crystal  functional  remark  E_m of interstitial C along [1-10] [eV]  E_m of interstitial C along [11-2] [eV]
C diffusion along the Σ9 (111)/(-1-15)[1-10] asymmetric tilt grain boundary in fcc Cu  RPBE  the same calculation in r2SCAN missed its lab check; metastable, as the host can rebuild around the defect  0.38  1.45